Calculated properties

- Ga2SeS (Cm), sheet, 2 layers: PBE+D3(BJ) (remark: doubtful) conduction band minimum below the vacuum level 3.7 eV
- SnZnBeGeP4 (I-4), (100) face, slab thickness = 10.8 Å: DFT-PBEsol valence band maximum below the vacuum level 4.9 eV
- L10 FeNi (P4/mmm), (101) face, slab thickness = 10.1 Å: MACE-MPA-0 (machine-learned potential) surface energy σ 2.3 J m⁻²
- Si3C (R3m), (11-20) face, slab thickness = 8.2 Å: DFT (LDA) DOS near EF (about ±0.2 eV) 0.290 states/eV per atom
- Al3As2Sb (P3m1), neutral arsenic on the antimony site (AsSb) (site 2 of 2), calculated in a cell of 36 atoms: HSE06@PBE calculated widest band gap in the vicinity of the Fermi level 1.081 eV, calculated energy gap between occupied and unoccupied states 1.081 eV
- AlIn4P3Sb2 (R3m): PET-MAD-S 1.6+D3(BJ) (machine-learned potential) (remark: without LO-TO splitting) highest-frequency Γ mode without LO–TO splitting 418 cm⁻¹
- In3GaSe3S (Cm), sheet, 2 layers: r²SCAN+D3(BJ) average nearest-neighbor distance 2.536 angstrom, separation of the outermost nuclei along the surface normal 13.69 angstrom, mean spacing of neighbouring layers 8.349 angstrom
- V2Zr2GeSi (P4mm), neutral germanium monovacancy (v_Ge), calculated in a cell of 24 atoms: DFT-PBEsol mean outward relaxation of the nearest neighbours around the defect -0.029 angstrom, maximum atomic displacement in the host lattice 0.038 angstrom
- SiTe2 (I-42d), (110) face, slab thickness = 6.7 Å: DFT-PBE conduction band minimum below the vacuum level 4.1 eV
- Ge3N4 (I-43d), carbon replacing nitrogen (CN), 1 in every 16 substituted: MS2 (remark: doubtful: it includes the strain energy of another functional's geometry) substitution energy 2.2 eV
- CoPtOSe (R3m), (11-20) face, slab thickness = 4.7 Å: DFT-PBE average nearest-neighbor distance 2.020 angstrom, slab thickness between the outermost nuclei 3.698 angstrom, minimum distance between any two atoms 1.860 angstrom
- VTiO4 (Cmmm), (010) face, slab thickness = 9.9 Å: vdW-DF2 DOS near EF (about ±0.2 eV) 0.333 states/eV per atom, spin polarisation near the Fermi level 99.99 %, largest atomic spin magnetic moment 1.359 μ_B
- CoFe4 (C2/m), (100) face, slab thickness = 17.1 Å: DFT-PBEsol net spin moment 2.4 Bohr magnetons per atom
- Al2GaInN4 (Pm): rSCAN energy relative to the composition-weighted average of InAlN2 and GaAlN2 in their Pmn21 forms 23.27 meV per atom
- Ga2TeSe (Cm): MACE-MPA-0+D3(BJ) (machine-learned potential) (remark: without LO-TO splitting) highest-frequency Γ mode without LO–TO splitting 268 cm⁻¹
- NiCoFe2 (P4/mmm), (110) face, slab thickness = 6.1 Å: DFT-PBEsol (remark: doubtful: the cells may differ in a second way, such as a distortion that only some of them made, so their differences needn't come from the stated change) surface energy σ 2.3 J m⁻²